Calculated properties

La2Pt4In3 in Cmce
functional: r²SCAN
states at the Fermi level: 0.50 per eV per atom

Ir2PtTe6 in C2/m
functional: r2SCAN+rVV10
states at the Fermi level: 0.32 per eV per atom

Ca2HfTaP4 in P2/m
functional: r²SCAN
states at the Fermi level: 0.27 per eV per atom

La2BC2 in I4/mmm
functional: r²SCAN
states at the Fermi level: 0.28 per eV per atom

Al3RuSc in Pm-3m
functional: r²SCAN
states at the Fermi level: 0.28 per eV per atom

MoTa2Ti in P4/mmm
functional: r²SCAN
states at the Fermi level: 1.12 per eV per atom

Ga2CuRu in P4/mmm
functional: r²SCAN
states at the Fermi level: 0.29 per eV per atom

Hf4BN2 in Cmcm
functional: r²SCAN
states at the Fermi level: 0.28 per eV per atom

Ba6As2ON in P21/c
functional: r2SCAN+rVV10
states at the Fermi level: 0.42 per eV per atom

Y3Mg2Pd4 in C2/m
functional: r²SCAN
states at the Fermi level: 0.47 per eV per atom

Ga2RuHf in P21/m
functional: r²SCAN
states at the Fermi level: 0.48 per eV per atom

Rb2CrCl4 (dirubidium chromium tetrachloride) in I4/mmm
functional: r2SCAN+U+rVV10
states at the Fermi level: 0.10 per eV per atom